Relaxed structures from a DFT study of the reaction O-H* + Si2Cl6 → O-Si(SiCl3)Cl2* + HCl (first ligand exchange; SiCl3 = trichlorosilyl) on dried amorphous SiO2, with strained, exposed Si and 1.4 free OH per nm²

They can include metastable forms, forms that only their symmetry keeps from distorting, and reference structures, such as a clean host or a free molecule. Many lattices were held, and may come from another functional. Learned potentials proposed many of the starting structures, and made any amorphous part.

A slab (6 Cl, 8 H, 58 O and 31 Si atoms), relaxed in r2SCAN+rVV10 with the first 34 atoms held:
103
Lattice="12.0481 0 0 -0.1842 12.0409 0 0 0 27.5" pbc="T T F"
H 6.495 8.504 6
H 1.397 2.37 6.221
H 5.891 4.253 6.189
H 11.44 11.547 6.236
O 0.269 11.59 6.618
O 0.771 2.226 6.933
O 8.161 3.645 7.092
H 10.634 4.226 7.212
Si 6.606 3.958 7.436
Si 6.571 8.685 7.449
Si 0.771 0.764 7.654
O 7.192 10.182 7.744
H 2.94 4.14 7.884
Si 9.444 3.98 8.027
O 5.941 2.668 8.148
O 7.549 7.546 8.092
O 5.076 8.57 8.086
O 2.237 0.405 8.21
O 6.488 5.182 8.481
O 9.145 0.083 8.704
O 11.695 0.874 8.784
O 9.067 5.368 8.81
O 3.884 10.753 8.875
O 9.703 2.679 8.951
Si 7.654 6.183 8.968
Si 7.948 10.878 9
Si 3.326 0.06 9.346
Si 10.2 1.178 9.301
Si 4.285 9.267 9.312
O 8.806 9.659 9.647
O 2.968 8.441 9.835
O 6.863 11.426 10.101
O 5.329 9.28 10.562
O 2.308 11.819 10.685
Si 2.98 4.293 9.354
O 3.077 5.887 9.517
Si 5.342 2.505 9.636
O 4.486 1.14 9.65
O 4.335 3.696 10.008
O 1.745 3.643 10.204
O 7.387 6.407 10.55
O 6.594 2.644 10.647
Si 2.866 7.039 10.601
O 10.462 1.076 10.869
O 1.405 6.797 11.264
Si 9.111 9.53 11.277
O 9.17 3.247 11.542
O 4.099 7.119 11.667
O 10.526 10.17 11.724
Si 7.069 11.624 11.682
Si 7.734 2.518 11.762
Si 1.369 3.324 11.764
O 9.018 7.997 11.781
O 8.114 0.938 11.861
Si 10.457 2.297 11.923
O 11.81 3.16 11.874
Si 7.743 7.009 12.007
Si 5.052 8.418 11.956
O 7.951 10.335 12.086
Si 2.027 0.295 12.161
O 2.096 1.935 12.226
O 6.458 7.867 12.531
O 0.311 11.915 12.496
O 5.786 11.925 12.638
O 1.786 4.633 12.673
Si 1.201 6.17 12.75
O 4.32 9.383 13.017
Si 11.334 10.762 13.011
O 8.082 5.89 13.129
O 7.215 2.979 13.194
O 10.211 1.591 13.335
O 11.74 6.124 13.339
O 2.822 11.634 13.251
O 0.217 9.556 13.564
O 1.942 7.311 13.673
Si 3.608 10.436 14.022
O 10.251 11.325 14.143
Si 9.328 0.521 14.229
Si 6.256 0.085 14.273
O 7.688 11.709 14.313
Si 1.2 8.58 14.415
Si 8.284 5.678 14.744
Si 7.535 2.648 14.756
Si 11.417 6.336 14.945
O 2.472 9.556 14.869
O 4.849 11.179 14.861
O 6.249 1.579 14.984
Cl 4.353 5.463 15.057
O 9.807 6.163 15.093
O 8.813 1.738 15.247
O 7.864 4.172 15.273
H 7.232 7.564 15.362
O 0.11 7.772 15.377
O 7.251 6.625 15.567
O 0.003 5.15 15.841
H 0.871 5.273 16.24
Cl 5.559 8.907 16.878
Si 4.556 5.406 17.074
Cl 5.529 3.714 17.646
Cl 2.652 5.31 17.848
Si 5.587 7.266 18.096
Cl 7.466 6.866 18.74
Cl 4.466 7.726 19.735

A slab (6 Cl, 8 H, 58 O and 31 Si atoms), relaxed in r2SCAN+rVV10 with the first 34 atoms held:
103
Lattice="12.0481 0 0 -0.1842 12.0409 0 0 0 27.5" pbc="T T F"
H 6.495 8.504 6
H 1.397 2.37 6.221
H 5.891 4.253 6.189
H 11.44 11.547 6.236
O 0.269 11.59 6.618
O 0.771 2.226 6.933
O 8.161 3.645 7.092
H 10.634 4.226 7.212
Si 6.606 3.958 7.436
Si 6.571 8.685 7.449
Si 0.771 0.764 7.654
O 7.192 10.182 7.744
H 2.94 4.14 7.884
Si 9.444 3.98 8.027
O 5.941 2.668 8.148
O 7.549 7.546 8.092
O 5.076 8.57 8.086
O 2.237 0.405 8.21
O 6.488 5.182 8.481
O 9.145 0.083 8.704
O 11.695 0.874 8.784
O 9.067 5.368 8.81
O 3.884 10.753 8.875
O 9.703 2.679 8.951
Si 7.654 6.183 8.968
Si 7.948 10.878 9
Si 3.326 0.06 9.346
Si 10.2 1.178 9.301
Si 4.285 9.267 9.312
O 8.806 9.659 9.647
O 2.968 8.441 9.835
O 6.863 11.426 10.101
O 5.329 9.28 10.562
O 2.308 11.819 10.685
Si 2.975 4.295 9.355
O 3.067 5.888 9.525
Si 5.338 2.507 9.634
O 4.487 1.141 9.65
O 4.331 3.698 10.007
O 1.738 3.646 10.202
O 6.595 2.649 10.642
O 7.385 6.408 10.554
Si 2.862 7.042 10.608
O 10.464 1.081 10.87
O 1.406 6.806 11.286
Si 9.112 9.539 11.276
O 9.167 3.25 11.549
O 4.1 7.121 11.669
O 10.524 10.182 11.72
Si 7.068 11.624 11.683
Si 7.732 2.516 11.756
Si 1.367 3.328 11.764
O 9.016 8.003 11.783
O 8.116 0.939 11.855
Si 10.458 2.3 11.925
O 11.806 3.17 11.878
Si 7.736 7.028 12
Si 5.036 8.43 11.961
O 7.947 10.333 12.085
Si 2.033 0.3 12.164
O 2.09 1.94 12.221
O 0.319 11.908 12.503
O 6.444 7.866 12.55
O 5.791 11.923 12.641
O 1.791 4.633 12.675
Si 1.217 6.172 12.773
O 4.288 9.415 12.982
Si 11.336 10.761 13.013
O 7.205 2.978 13.186
O 8.062 5.919 13.15
O 10.214 1.591 13.336
O 2.837 11.667 13.257
O 11.757 6.11 13.379
O 0.195 9.531 13.552
O 1.95 7.313 13.698
Si 3.605 10.452 14.026
O 10.256 11.327 14.145
Si 9.332 0.521 14.231
Si 6.259 0.07 14.279
O 7.696 11.71 14.313
Si 1.201 8.591 14.42
Si 7.518 2.631 14.745
Si 8.348 5.638 14.727
H 6.657 7.222 14.827
O 2.44 9.601 14.852
O 4.853 11.174 14.863
O 6.247 1.567 14.982
Cl 4.416 4.418 15.044
Si 11.45 6.348 14.982
O 9.823 6.157 15.108
O 8.81 1.75 15.238
O 7.847 4.176 15.248
O 0.113 7.791 15.395
O 7.253 6.747 15.459
Cl 4.83 7.825 15.76
O 0.026 5.179 15.902
H 0.868 5.329 16.345
Si 4.779 4.927 17
Si 6.322 6.696 17.051
Cl 2.994 5.499 17.839
Cl 8.025 5.736 17.9
Cl 5.408 3.244 17.958
Cl 6.237 8.176 18.472

A slab (6 Cl, 8 H, 58 O and 31 Si atoms), relaxed in r2SCAN+rVV10 with the first 34 atoms held:
103
Lattice="12.0481 0 0 -0.1842 12.0409 0 0 0 27.5" pbc="T T F"
H 6.495 8.504 6
H 1.397 2.37 6.221
H 5.891 4.253 6.189
H 11.44 11.547 6.236
O 0.269 11.59 6.618
O 0.771 2.226 6.933
O 8.161 3.645 7.092
H 10.634 4.226 7.212
Si 6.606 3.958 7.436
Si 6.571 8.685 7.449
Si 0.771 0.764 7.654
O 7.192 10.182 7.744
H 2.94 4.14 7.884
Si 9.444 3.98 8.027
O 5.941 2.668 8.148
O 7.549 7.546 8.092
O 5.076 8.57 8.086
O 2.237 0.405 8.21
O 6.488 5.182 8.481
O 9.145 0.083 8.704
O 11.695 0.874 8.784
O 9.067 5.368 8.81
O 3.884 10.753 8.875
O 9.703 2.679 8.951
Si 7.654 6.183 8.968
Si 7.948 10.878 9
Si 3.326 0.06 9.346
Si 10.2 1.178 9.301
Si 4.285 9.267 9.312
O 8.806 9.659 9.647
O 2.968 8.441 9.835
O 6.863 11.426 10.101
O 5.329 9.28 10.562
O 2.308 11.819 10.685
Si 2.975 4.295 9.355
O 3.066 5.888 9.526
Si 5.339 2.506 9.634
O 4.487 1.141 9.651
O 4.332 3.698 10.007
O 1.738 3.646 10.203
O 6.595 2.649 10.641
O 7.385 6.409 10.554
Si 2.862 7.042 10.609
O 10.464 1.081 10.87
O 1.407 6.807 11.287
Si 9.112 9.54 11.276
O 9.168 3.25 11.548
O 4.1 7.121 11.67
O 10.523 10.183 11.72
Si 7.068 11.624 11.683
Si 7.733 2.516 11.756
Si 1.367 3.329 11.765
O 9.016 8.004 11.783
O 8.117 0.939 11.854
Si 10.458 2.3 11.925
O 11.806 3.17 11.879
Si 7.736 7.029 12
Si 5.036 8.43 11.961
O 7.947 10.334 12.085
Si 2.033 0.3 12.164
O 2.09 1.94 12.222
O 0.319 11.909 12.503
O 6.444 7.866 12.55
O 5.791 11.924 12.641
O 1.791 4.633 12.675
Si 1.217 6.172 12.774
O 4.287 9.416 12.981
Si 11.336 10.761 13.013
O 7.205 2.977 13.185
O 8.063 5.921 13.15
O 10.214 1.592 13.335
O 2.837 11.667 13.257
O 11.757 6.111 13.378
O 0.195 9.532 13.551
O 1.95 7.313 13.699
Si 3.605 10.452 14.026
O 10.256 11.327 14.145
Si 9.332 0.521 14.231
Si 6.259 0.071 14.279
O 7.696 11.711 14.313
Si 1.201 8.592 14.42
Si 7.518 2.631 14.745
Si 8.35 5.637 14.726
H 6.665 7.231 14.832
O 2.44 9.601 14.853
O 4.853 11.175 14.863
O 6.248 1.568 14.983
Cl 4.42 4.437 15.037
Si 11.451 6.348 14.982
O 9.824 6.156 15.109
O 8.81 1.751 15.238
O 7.849 4.176 15.246
O 0.113 7.792 15.395
O 7.258 6.748 15.462
Cl 4.843 7.842 15.756
O 0.028 5.179 15.901
H 0.872 5.326 16.34
Si 4.766 4.952 16.995
Si 6.328 6.704 17.05
Cl 2.978 5.547 17.811
Cl 8.014 5.721 17.906
Cl 5.364 3.265 17.967
Cl 6.269 8.198 18.457

A slab (6 Cl, 8 H, 58 O and 31 Si atoms), relaxed in r2SCAN+rVV10 with the first 34 atoms held:
103
Lattice="12.0481 0 0 -0.1842 12.0409 0 0 0 27.5" pbc="T T F"
H 6.495 8.504 6
H 1.397 2.37 6.221
H 5.891 4.253 6.189
H 11.44 11.547 6.236
O 0.269 11.59 6.618
O 0.771 2.226 6.933
O 8.161 3.645 7.092
H 10.634 4.226 7.212
Si 6.606 3.958 7.436
Si 6.571 8.685 7.449
Si 0.771 0.764 7.654
O 7.192 10.182 7.744
H 2.94 4.14 7.884
Si 9.444 3.98 8.027
O 5.941 2.668 8.148
O 7.549 7.546 8.092
O 5.076 8.57 8.086
O 2.237 0.405 8.21
O 6.488 5.182 8.481
O 9.145 0.083 8.704
O 11.695 0.874 8.784
O 9.067 5.368 8.81
O 3.884 10.753 8.875
O 9.703 2.679 8.951
Si 7.654 6.183 8.968
Si 7.948 10.878 9
Si 3.326 0.06 9.346
Si 10.2 1.178 9.301
Si 4.285 9.267 9.312
O 8.806 9.659 9.647
O 2.968 8.441 9.835
O 6.863 11.426 10.101
O 5.329 9.28 10.562
O 2.308 11.819 10.685
Si 2.976 4.291 9.353
O 3.073 5.885 9.512
Si 5.341 2.505 9.636
O 4.488 1.139 9.651
O 4.331 3.694 10.008
O 1.736 3.645 10.199
O 6.595 2.647 10.647
O 7.402 6.397 10.571
Si 2.866 7.037 10.596
O 10.47 1.083 10.869
O 1.41 6.798 11.269
Si 9.106 9.525 11.275
O 9.171 3.246 11.554
O 4.098 7.113 11.662
O 10.521 10.173 11.703
Si 7.07 11.618 11.681
O 8.12 0.931 11.85
Si 7.736 2.508 11.758
Si 1.371 3.327 11.762
O 9.006 7.996 11.801
Si 10.461 2.296 11.931
O 11.81 3.169 11.891
Si 7.719 7.026 12.036
Si 5.025 8.431 11.951
O 7.947 10.328 12.083
Si 2.028 0.3 12.16
O 2.09 1.938 12.219
O 6.428 7.886 12.54
O 0.315 11.901 12.494
O 5.789 11.918 12.635
O 1.818 4.629 12.666
Si 1.236 6.165 12.755
O 4.248 9.43 12.942
Si 11.334 10.748 12.993
O 7.215 2.956 13.195
O 8.017 5.966 13.242
O 10.213 1.574 13.335
O 2.827 11.678 13.264
O 11.78 6.095 13.354
O 0.194 9.515 13.523
O 1.962 7.312 13.682
Si 3.592 10.451 14.012
O 10.259 11.302 14.135
Si 9.335 0.493 14.224
Si 6.26 0.053 14.271
O 7.695 11.684 14.301
Si 1.194 8.583 14.397
Si 7.539 2.598 14.75
Si 8.352 5.633 14.804
O 2.422 9.603 14.846
O 4.85 11.157 14.853
O 6.258 1.542 14.986
Si 11.488 6.308 14.961
Cl 4.518 4.484 15.121
O 9.89 6.05 15.107
H 5.959 7.726 15.175
O 8.82 1.702 15.25
O 7.878 4.119 15.274
O 0.119 7.774 15.376
Cl 4.756 7.92 15.594
O 7.471 6.572 15.826
O 0.141 5.167 15.869
H 0.979 5.368 16.296
Si 4.97 4.838 17.083
Si 6.919 6.16 17.316
Cl 5.321 3.035 17.966
Cl 3.322 5.662 17.975
Cl 8.336 5.078 18.305
Cl 6.616 7.833 18.422

A slab (6 Cl, 8 H, 58 O and 31 Si atoms), relaxed in r2SCAN+rVV10 with the first 34 atoms held:
103
Lattice="12.0481 0 0 -0.1842 12.0409 0 0 0 27.5" pbc="T T F"
H 6.495 8.504 6
H 1.397 2.37 6.221
H 5.891 4.253 6.189
H 11.44 11.547 6.235
O 0.269 11.591 6.618
O 0.771 2.226 6.933
O 8.161 3.645 7.092
H 10.633 4.226 7.212
Si 6.606 3.958 7.436
Si 6.571 8.685 7.449
Si 0.771 0.764 7.654
O 7.192 10.182 7.743
H 2.94 4.14 7.884
Si 9.444 3.98 8.027
O 5.941 2.668 8.148
O 7.549 7.546 8.092
O 5.076 8.57 8.086
O 2.237 0.405 8.21
O 6.488 5.182 8.481
O 9.145 0.083 8.704
O 11.695 0.874 8.784
O 9.067 5.368 8.81
O 3.884 10.753 8.875
O 9.703 2.679 8.951
Si 7.654 6.183 8.968
Si 7.948 10.878 9
Si 3.326 0.06 9.347
Si 10.2 1.178 9.301
Si 4.285 9.267 9.312
O 8.806 9.659 9.647
O 2.968 8.441 9.835
O 6.863 11.426 10.101
O 5.329 9.28 10.562
O 2.308 11.819 10.685
Si 2.973 4.296 9.352
O 3.066 5.888 9.523
Si 5.338 2.508 9.635
O 4.486 1.141 9.652
O 4.325 3.696 10.009
O 1.731 3.648 10.194
O 7.397 6.401 10.555
Si 2.86 7.043 10.605
O 6.583 2.657 10.657
O 10.463 1.072 10.87
O 1.398 6.808 11.269
Si 9.114 9.528 11.278
O 9.167 3.248 11.541
O 4.092 7.12 11.67
O 10.53 10.17 11.728
Si 7.073 11.624 11.681
O 8.117 0.941 11.845
Si 7.732 2.518 11.761
Si 1.362 3.325 11.753
O 9.019 7.997 11.785
Si 10.45 2.295 11.92
O 11.805 3.154 11.882
Si 7.737 7.016 12.016
Si 5.047 8.421 11.955
O 7.959 10.341 12.086
Si 2.035 0.3 12.162
O 2.104 1.942 12.206
O 6.452 7.876 12.516
O 0.318 11.923 12.501
O 5.797 11.927 12.646
O 1.762 4.635 12.665
Si 1.194 6.178 12.753
O 4.302 9.394 13.001
Si 11.346 10.762 13.01
O 7.229 2.96 13.206
O 8.059 5.904 13.153
O 10.207 1.596 13.338
O 11.73 6.132 13.345
O 2.83 11.652 13.262
O 0.234 9.557 13.555
O 1.944 7.306 13.681
Si 3.613 10.441 14.023
Si 9.344 0.513 14.238
O 10.275 11.33 14.153
Si 6.272 0.07 14.281
O 7.707 11.711 14.311
Cl 4.437 4.464 14.42
Si 1.208 8.582 14.416
Si 7.555 2.632 14.766
Si 8.257 5.691 14.765
Si 11.399 6.368 14.944
O 2.476 9.561 14.873
O 4.864 11.164 14.865
O 6.271 1.563 15.006
O 9.792 6.161 15.105
O 8.837 1.728 15.27
Cl 1.03 2.231 15.312
O 7.892 4.153 15.285
O 0.098 7.789 15.372
O 7.254 6.682 15.558
H 11.701 4.396 15.927
O 0.084 5.255 15.876
H 6.746 6.302 16.279
Si 3.818 4.455 16.35
Si 2.34 2.687 16.815
Cl 3.057 6.266 16.843
Cl 3.441 1.02 17.17
Cl 5.45 4.146 17.554
Cl 1.279 3.189 18.475

A slab (6 Cl, 8 H, 58 O and 31 Si atoms), relaxed in r2SCAN+rVV10 with the first 34 atoms held:
103
Lattice="12.0481 0 0 -0.1842 12.0409 0 0 0 27.5" pbc="T T F"
H 6.495 8.504 6
H 1.397 2.37 6.221
H 5.891 4.253 6.189
H 11.44 11.547 6.235
O 0.269 11.591 6.618
O 0.771 2.226 6.933
O 8.161 3.645 7.092
H 10.633 4.226 7.212
Si 6.606 3.958 7.436
Si 6.571 8.685 7.449
Si 0.771 0.764 7.654
O 7.192 10.182 7.743
H 2.94 4.14 7.884
Si 9.444 3.98 8.027
O 5.941 2.668 8.148
O 7.549 7.546 8.092
O 5.076 8.57 8.086
O 2.237 0.405 8.21
O 6.488 5.182 8.481
O 9.145 0.083 8.704
O 11.695 0.874 8.784
O 9.067 5.368 8.81
O 3.884 10.753 8.875
O 9.703 2.679 8.951
Si 7.654 6.183 8.968
Si 7.948 10.878 9
Si 3.326 0.06 9.347
Si 10.2 1.178 9.301
Si 4.285 9.267 9.312
O 8.806 9.659 9.647
O 2.968 8.441 9.835
O 6.863 11.426 10.101
O 5.329 9.28 10.562
O 2.308 11.819 10.685
Si 2.969 4.298 9.354
O 3.052 5.89 9.534
Si 5.337 2.511 9.636
O 4.486 1.143 9.652
O 4.324 3.7 10.006
O 1.728 3.651 10.197
O 7.387 6.411 10.55
Si 2.854 7.047 10.615
O 6.581 2.665 10.659
O 10.467 1.076 10.869
O 1.398 6.822 11.298
Si 9.113 9.533 11.278
O 9.169 3.252 11.537
O 4.095 7.123 11.673
O 10.527 10.18 11.728
Si 7.075 11.629 11.68
O 8.119 0.944 11.832
Si 7.734 2.521 11.759
Si 1.364 3.329 11.759
O 9.018 8.001 11.786
Si 10.451 2.298 11.92
O 11.807 3.155 11.886
Si 7.74 7.012 12.01
Si 5.05 8.423 11.956
O 7.955 10.341 12.086
Si 2.04 0.307 12.161
O 2.114 1.947 12.203
O 6.456 7.875 12.531
O 0.32 11.934 12.497
O 5.802 11.935 12.647
O 1.767 4.639 12.671
Si 1.195 6.178 12.78
O 4.313 9.394 13.009
Si 11.349 10.773 13.006
O 8.064 5.89 13.131
O 7.235 2.954 13.207
O 10.201 1.593 13.332
O 2.84 11.659 13.258
O 11.739 6.121 13.388
O 0.249 9.567 13.53
O 1.944 7.307 13.712
Si 3.62 10.45 14.023
Si 9.35 0.519 14.247
O 10.281 11.332 14.156
Si 6.28 0.08 14.282
O 7.714 11.71 14.312
Cl 4.436 4.32 14.42
Si 1.208 8.601 14.417
Si 7.562 2.642 14.772
Si 8.248 5.695 14.755
O 2.481 9.575 14.872
O 4.88 11.159 14.862
O 6.277 1.567 15.009
Si 11.377 6.398 14.975
O 9.765 6.223 15.094
Cl 0.901 2.191 15.244
O 8.838 1.73 15.274
O 7.893 4.166 15.277
H 7.126 7.533 15.354
O 0.083 7.838 15.376
O 7.174 6.597 15.567
O -0.039 5.274 15.958
Si 3.817 4.201 16.345
H 0.733 5.551 16.464
Si 2.246 2.494 16.734
Cl 3.031 6.02 16.885
Cl 3.27 0.764 17.026
Cl 5.391 3.837 17.577
Cl 1.26 3.003 18.439

A slab (6 Cl, 8 H, 58 O and 31 Si atoms), relaxed in r2SCAN+rVV10 with the first 34 atoms held:
103
Lattice="12.0481 0 0 -0.1842 12.0409 0 0 0 27.5" pbc="T T F"
H 6.495 8.504 6
H 1.397 2.37 6.221
H 5.891 4.253 6.189
H 11.44 11.547 6.235
O 0.269 11.591 6.618
O 0.771 2.226 6.933
O 8.161 3.645 7.092
H 10.633 4.226 7.212
Si 6.606 3.958 7.436
Si 6.571 8.685 7.449
Si 0.771 0.764 7.654
O 7.192 10.182 7.743
H 2.94 4.14 7.884
Si 9.444 3.98 8.027
O 5.941 2.668 8.148
O 7.549 7.546 8.092
O 5.076 8.57 8.086
O 2.237 0.405 8.21
O 6.488 5.182 8.481
O 9.145 0.083 8.704
O 11.695 0.874 8.784
O 9.067 5.368 8.81
O 3.884 10.753 8.875
O 9.703 2.679 8.951
Si 7.654 6.183 8.968
Si 7.948 10.878 9
Si 3.326 0.06 9.347
Si 10.2 1.178 9.301
Si 4.285 9.267 9.312
O 8.806 9.659 9.647
O 2.968 8.441 9.835
O 6.863 11.426 10.101
O 5.329 9.28 10.562
O 2.308 11.819 10.685
Si 2.969 4.298 9.353
O 3.057 5.889 9.53
Si 5.336 2.511 9.636
O 4.486 1.142 9.653
O 4.322 3.698 10.006
O 1.727 3.649 10.195
O 7.387 6.411 10.55
Si 2.855 7.045 10.612
O 6.577 2.667 10.663
O 10.467 1.076 10.87
O 1.396 6.816 11.286
Si 9.114 9.535 11.278
O 9.168 3.253 11.534
O 4.094 7.123 11.671
O 10.528 10.179 11.732
Si 7.075 11.63 11.68
O 8.118 0.946 11.832
Si 7.734 2.523 11.759
Si 1.364 3.329 11.757
O 9.017 8.002 11.785
Si 10.45 2.299 11.919
O 11.807 3.155 11.887
Si 7.739 7.014 12.008
Si 5.048 8.422 11.956
O 7.956 10.343 12.087
Si 2.039 0.306 12.162
O 2.111 1.946 12.204
O 6.455 7.875 12.531
O 0.32 11.932 12.5
O 5.802 11.935 12.648
O 1.765 4.639 12.667
Si 1.195 6.179 12.771
O 4.314 9.393 13.01
Si 11.35 10.772 13.011
O 8.067 5.892 13.129
O 7.241 2.957 13.209
O 10.198 1.6 13.335
O 2.838 11.656 13.259
O 11.736 6.123 13.376
O 0.243 9.567 13.546
O 1.944 7.313 13.693
Si 3.618 10.447 14.025
Si 9.348 0.521 14.247
O 10.28 11.336 14.157
Si 6.278 0.081 14.282
O 7.713 11.714 14.312
Cl 4.466 4.356 14.368
Si 1.209 8.593 14.42
Si 7.562 2.643 14.773
Si 8.245 5.698 14.751
O 2.48 9.571 14.874
O 4.878 11.161 14.863
O 6.278 1.568 15.008
Si 11.382 6.393 14.967
O 9.765 6.217 15.102
Cl 0.906 2.291 15.242
O 8.841 1.732 15.279
O 7.91 4.166 15.278
H 7.087 7.522 15.339
O 0.089 7.816 15.372
O 7.167 6.591 15.564
O 0.031 5.299 15.943
H 11.632 4.451 16.031
Si 3.846 4.346 16.303
Si 2.284 2.638 16.719
Cl 3.132 6.176 16.798
Cl 3.303 0.897 16.976
Cl 5.415 3.913 17.531
Cl 1.283 3.104 18.427

A slab (6 Cl, 8 H, 58 O and 31 Si atoms), relaxed in r2SCAN+rVV10 with the first 34 atoms held:
103
Lattice="12.0481 0 0 -0.1842 12.0409 0 0 0 27.5" pbc="T T F"
H 6.495 8.504 6
H 1.397 2.37 6.221
H 5.891 4.253 6.189
H 11.44 11.547 6.236
O 0.269 11.59 6.618
O 0.771 2.226 6.933
O 8.161 3.645 7.092
H 10.634 4.226 7.212
Si 6.606 3.958 7.436
Si 6.571 8.685 7.449
Si 0.771 0.764 7.654
O 7.192 10.182 7.744
H 2.94 4.14 7.884
Si 9.444 3.98 8.027
O 5.941 2.668 8.148
O 7.549 7.546 8.092
O 5.076 8.57 8.086
O 2.237 0.405 8.21
O 6.488 5.182 8.481
O 9.145 0.083 8.704
O 11.695 0.874 8.784
O 9.067 5.368 8.81
O 3.884 10.753 8.875
O 9.703 2.679 8.951
Si 7.654 6.183 8.968
Si 7.948 10.878 9
Si 3.326 0.06 9.346
Si 10.2 1.178 9.301
Si 4.285 9.267 9.312
O 8.806 9.659 9.647
O 2.968 8.441 9.835
O 6.863 11.426 10.101
O 5.329 9.28 10.562
O 2.308 11.819 10.685
Si 2.973 4.297 9.354
O 3.064 5.889 9.526
Si 5.338 2.509 9.636
O 4.487 1.141 9.652
O 4.326 3.697 10.009
O 1.731 3.651 10.197
O 7.388 6.41 10.55
Si 2.859 7.044 10.609
O 6.585 2.656 10.656
O 10.464 1.073 10.87
O 1.4 6.812 11.281
Si 9.114 9.532 11.278
O 9.168 3.248 11.539
O 4.096 7.121 11.67
O 10.529 10.174 11.729
Si 7.073 11.626 11.681
O 8.118 0.941 11.846
Si 7.733 2.519 11.761
Si 1.364 3.328 11.757
O 9.017 8 11.785
Si 10.451 2.295 11.92
O 11.806 3.153 11.882
Si 7.738 7.014 12.009
Si 5.048 8.422 11.956
O 7.956 10.34 12.087
Si 2.037 0.304 12.162
O 2.109 1.944 12.205
O 6.455 7.877 12.53
O 0.318 11.928 12.499
O 5.798 11.93 12.646
O 1.761 4.637 12.67
Si 1.194 6.178 12.766
O 4.309 9.392 13.008
Si 11.347 10.768 13.01
O 8.062 5.894 13.133
O 7.227 2.96 13.204
O 10.207 1.596 13.337
O 2.834 11.654 13.26
O 11.73 6.131 13.358
O 0.239 9.564 13.549
O 1.942 7.31 13.691
Si 3.614 10.444 14.025
Si 9.342 0.519 14.24
O 10.272 11.331 14.152
Si 6.273 0.077 14.281
O 7.707 11.708 14.316
Cl 4.448 4.369 14.409
Si 1.206 8.588 14.42
Si 7.551 2.644 14.767
Si 8.245 5.697 14.755
O 2.477 9.567 14.874
O 4.872 11.159 14.864
O 6.27 1.567 15.004
Si 11.384 6.385 14.954
O 9.77 6.206 15.098
O 8.832 1.734 15.266
Cl 0.952 2.258 15.286
O 7.9 4.165 15.274
H 7.144 7.537 15.404
O 0.086 7.807 15.37
O 7.18 6.594 15.58
O 0.049 5.283 15.908
H 11.673 4.422 15.974
Si 3.853 4.353 16.351
Si 2.306 2.634 16.778
Cl 3.125 6.176 16.852
Cl 3.341 0.908 17.065
Cl 5.439 3.933 17.561
Cl 1.28 3.11 18.468

A slab (6 Cl, 8 H, 58 O and 31 Si atoms), relaxed in r2SCAN+rVV10 with the first 34 atoms held:
103
Lattice="12.0481 0 0 -0.1842 12.0409 0 0 0 27.5" pbc="T T F"
H 6.495 8.504 6
H 1.397 2.37 6.221
H 5.891 4.253 6.189
H 11.44 11.547 6.235
O 0.269 11.591 6.618
O 0.771 2.226 6.933
O 8.161 3.645 7.092
H 10.633 4.226 7.212
Si 6.606 3.958 7.436
Si 6.571 8.685 7.449
Si 0.771 0.764 7.654
O 7.192 10.182 7.743
H 2.94 4.14 7.884
Si 9.444 3.98 8.027
O 5.941 2.668 8.148
O 7.549 7.546 8.092
O 5.076 8.57 8.086
O 2.237 0.405 8.21
O 6.488 5.182 8.481
O 9.145 0.083 8.704
O 11.695 0.874 8.784
O 9.067 5.368 8.81
O 3.884 10.753 8.875
O 9.703 2.679 8.951
Si 7.654 6.183 8.968
Si 7.948 10.878 9
Si 3.326 0.06 9.347
Si 10.2 1.178 9.301
Si 4.285 9.267 9.312
O 8.806 9.659 9.647
O 2.968 8.441 9.835
O 6.863 11.426 10.101
O 5.329 9.28 10.562
O 2.308 11.819 10.685
Si 2.973 4.297 9.354
O 3.064 5.889 9.527
Si 5.338 2.508 9.635
O 4.486 1.141 9.652
O 4.326 3.697 10.008
O 1.732 3.65 10.196
O 7.386 6.41 10.55
Si 2.858 7.044 10.61
O 6.585 2.655 10.655
O 10.463 1.073 10.87
O 1.399 6.813 11.281
Si 9.114 9.532 11.278
O 9.168 3.249 11.539
O 4.095 7.122 11.671
O 10.528 10.175 11.729
Si 7.073 11.626 11.681
O 8.118 0.941 11.847
Si 7.733 2.519 11.761
Si 1.364 3.328 11.756
O 9.017 8 11.785
Si 10.451 2.296 11.92
O 11.806 3.154 11.881
Si 7.738 7.014 12.008
Si 5.048 8.422 11.956
O 7.955 10.34 12.087
Si 2.037 0.304 12.162
O 2.108 1.945 12.204
O 6.455 7.876 12.531
O 0.318 11.93 12.499
O 5.798 11.929 12.647
O 1.762 4.638 12.668
Si 1.193 6.179 12.766
O 4.311 9.393 13.009
Si 11.347 10.77 13.009
O 8.064 5.893 13.131
O 7.227 2.963 13.203
O 10.208 1.597 13.337
O 2.834 11.654 13.259
O 11.73 6.129 13.361
O 0.239 9.566 13.548
O 1.941 7.311 13.691
Si 3.614 10.444 14.025
Si 9.342 0.52 14.24
O 10.272 11.332 14.152
Si 6.272 0.079 14.282
O 7.706 11.71 14.316
Cl 4.458 4.397 14.421
Si 1.206 8.589 14.419
Si 7.551 2.645 14.766
Si 8.243 5.697 14.753
O 2.477 9.567 14.874
O 4.871 11.161 14.864
O 6.271 1.568 15.003
Si 11.383 6.387 14.956
O 9.768 6.206 15.099
O 8.832 1.735 15.266
Cl 0.97 2.281 15.278
O 7.9 4.166 15.274
H 7.112 7.531 15.366
O 0.085 7.81 15.37
O 7.175 6.595 15.572
O 0.047 5.289 15.915
H 11.673 4.427 15.979
Si 3.856 4.388 16.361
Si 2.312 2.664 16.779
Cl 3.123 6.212 16.852
Cl 3.353 0.942 17.071
Cl 5.438 3.977 17.578
Cl 1.272 3.13 18.463
